DFT results

With r2SCAN+rVV10, we obtain for antipolar o-HfO$_{2}$ (Pbca) with 3.12% Sr cation substitution compensated by 1.56% vacancies on the O sublattice (coherent with the (001) plane of the polar phase at +1% biaxial strain, in its own most stable orientation, one SQS supercell (Hf$_{31}$SrO$_{63}$)) a mean q$_{B}$(Sr) of 1.60 e, a mean q$_{B}$(Hf) of 2.73 e and a mean q$_{B}$(O) of -1.37 e.